Simulation summary

Calculations on the reaction O(surface) + Cl2(g) → 2 Cl(surface) + 1/2 O2(g) on initially bare RuO2(110), after replacing 3.4 O per nm² by 2 Cl each (1.18 nm² cell) with r2SCAN+rVV10 (remark: not checked against measurements; its electronic state is in doubt) yield a mean reaction energy (from zero up to this coverage) of -1.64 eV.

Calculations on Mn5Si3-type Ti5Si3 with r²SCAN (remark: not checked against measurements) yield a ballistic conductance per area (across the (0001) plane) of 0.397 ×10¹⁵ S/m², a ballistic conductance per area (across the (10-10) plane) of 0.281 ×10¹⁵ S/m², a ballistic conductance per area (across the (11-20) plane) of 0.279 ×10¹⁵ S/m², a ballistic conductance per area (across the (10-11) plane) of 0.375 ×10¹⁵ S/m² and a ballistic conductance per area (mean over all planes) of 0.339 ×10¹⁵ S/m².

Calculations on one Cu atom on free-standing monolayer 1H-TaS2 with one Ta vacancy with r2SCAN+rVV10 on rev-vdW-DF2 geometries (remark: not checked against measurements; a trap on the path costs more to leave; leaving the opening costs more; noisy, as this method makes the sheet falsely magnetic) yield a barrier to pass through the sheet from where it lands of 0.00 eV.

Calculations on atomic O adsorbed on amorphous SiO2 with 4.1 F per nm² (surface concentration 0.69E14 cm-2) with ωB97M-V//r2SCAN+rVV10 (remark: not checked against measurements; distant slab atoms move, so it may depend on the cell's size; one small patch, and a learned potential made the glass; the surface is metastable, as it has a lower form; a bond of the surface opens) yield an adsorption energy (negative if bound) of -1.49 eV and an adsorption energy (against half a free O2 molecule) of 1.18 eV.

Calculations on Ta [Im-3m] (under uniaxial compression along [111], all other stress components relaxed) with r²SCAN (remark: past the first instability in r2SCAN) yield a transverse strain (perpendicular to the load and to [1-10], at 10% compressive strain) of 4.1 %, a transverse strain (perpendicular to the load and to [1-10], at 12% compressive strain) of 5.0 %, a transverse strain (perpendicular to the load and to [1-10], at 14% compressive strain) of 5.7 %, a transverse strain (perpendicular to the load and to [1-10], at 16% compressive strain) of 6.3 %, a transverse strain (perpendicular to the load and to [1-10], at 18% compressive strain) of 7.1 % and a transverse strain (perpendicular to the load and to [1-10], at 20% compressive strain) of 7.6 %.

With transition-state theory on rev-vdW-DF2//r2SCAN+rVV10, we obtain for the reaction BuSH → C4H9S* + H* (by C-H scission; BuSH = butanethiol) on clean ruthenium (0001) surface (supercell area 1.01 nm², p_gas = 10 Pa) (remark: this method missed its lab check on sticking probabilities; assumes that the H is carried off; with estimated vibrations) a log10 of the net rate per site in s⁻¹, ignoring competing reactions (150 °C) of 4.4, a log10 of the net rate per site in s⁻¹, ignoring competing reactions (250 °C) of 4.4, a log10 of the net rate per site in s⁻¹, ignoring competing reactions (350 °C) of 4.3 and a log10 of the net rate per site in s⁻¹, ignoring competing reactions (450 °C) of 4.3.

With scalar-relativistic ωB97M-V, we obtain for a two-atom system of uncharged Ru and In in free space (lowest state identified, atoms colliding head-on, vs. initial relative kinetic energy) (remark: not checked against measurements) a distance of closest approach (at 1000 eV) of 0.703 Å and a distance of closest approach (at 3000 eV) of 0.505 Å.

With ωB97M-V//ωB97X-D3(BJ), we obtain for the unimolecular gas-phase decomposition of FeBr(CO)2 to FeBr(CO) + CO (remark: not checked against measurements; a ground state's spin is unsure) a bond dissociation energy at 0 K of 0.75 eV.

Calculations on the removal of one surface atom as TiF4(g) on rearranged, fluorinated (110) surface of rutile TiO2 with terminal and bridging fluorine, after adsorbing 0.9 molecules of HF per square nanometer (1.15 nm^2 surface supercell) with rev-vdW-DF2//r2SCAN+rVV10 (remark: not checked against measurements; an upper bound; sensitive to the slab's thickness) yield a removal energy (at the easiest site found, with any ligands taken from the surface) of 2.20 eV.

Calculations on interstitial H in a-InGaZnO4 at a reduced density of 5.53 g/cm³ (N = 168 atoms, sample 6, EF − E_CBM = 0, with respect to ½H2) with DD-PBE0 (remark: a learned potential made the glass; the activation energy is too high, to judge by measurements) yield a lowest formation energy plus long-range migration barrier (charge +1) of 0.97 eV.

Calculations on Gd-doped wurtzite AlN with Gd on 8.33% of cation sites ((0001) film, +2% biaxial strain, one Al44Gd4N48 SQS, single-domain) with GGA-PBEsol (remark: not checked against measurements) yield a piezoelectric constant e33 of 2.16 C/m², a piezoelectric constant e31 of -0.58 C/m², a piezoelectric constant e15 of -0.22 C/m² and a piezoelectric constant e31,f of a clamped film of -1.48 C/m².

Calculations on m-phase HfO2 (P21/c) with a silicon content of 6.25% of all cations (coherent with the (001) plane of the polar phase at -3% biaxial strain, in its own most stable orientation, one SQS supercell (Hf30Si2O64)) with r²SCAN (remark: not checked against measurements) yield a mean static permittivity (at fixed strain) of 18.0, a static permittivity normal to the film (at fixed strain, with its long axis along the film's normal and its twofold axis in the film's plane) of 15.4, a mean optical permittivity of 4.52, a lowest principal static permittivity (at fixed strain) of 15.2, a middle principal static permittivity (at fixed strain) of 18.7 and a highest principal static permittivity (at fixed strain) of 20.1.

With CCSD(T)//PBE0-D3(BJ), we obtain for the gas-phase reaction P(NEt2)3 + H2O → P(NEt2)2(OH) + HNEt2 (remark: not checked against measurements) a reaction enthalpy at 298 K of -20.5 kJ/mol.

With harmonic transition-state theory on rev-vdW-DF2, we obtain for the reaction CF3C(O)2CHC(CF3)O* → CF2C(O)CHC(CF3)(O)O* + F* on Cu(111) (remark: this method missed its lab check on barriers) a log10 of the forward rate constant in s⁻¹ (200 °C) of 2.5, a log10 of the forward rate constant in s⁻¹ (300 °C) of 4.4, a log10 of the forward rate constant in s⁻¹ (400 °C) of 5.7 and a log10 of the backward rate constant in s⁻¹ (300 °C, per site at unit coverages) of 9.0.

Calculations on a shorted capacitor of wurtzite GaN (0001) between N-ended ZrN(111) electrodes (8 cation planes thick, rock-salt ZrN strained to fit the film, abrupt single-domain model, planes counted from the interface that the polarization points away from) with r2SCAN+rVV10 (remark: not checked against measurements) yield an out-of-plane polar cation-anion offset in cation plane 1 of 0.64 Å, an out-of-plane polar cation-anion offset in cation plane 2 of 0.66 Å, an out-of-plane polar cation-anion offset in cation plane 3 of 0.65 Å, an out-of-plane polar cation-anion offset in cation plane 4 of 0.65 Å, an out-of-plane polar cation-anion offset in cation plane 5 of 0.65 Å and an out-of-plane polar cation-anion offset in cation plane 6 of 0.65 Å.

With r2SCAN+rVV10, we obtain for cation-deficient wurtzite Al0.75Sc0.25N with 2.08% of cation sites vacant to compensate Zr on 6.25% of cation sites ((0001) film, -2% epitaxial strain, one Al32Sc12Zr3N48 SQS supercell) (remark: not checked against measurements) a lattice constant a of 3.210 Å and a lattice constant c of 5.044 Å.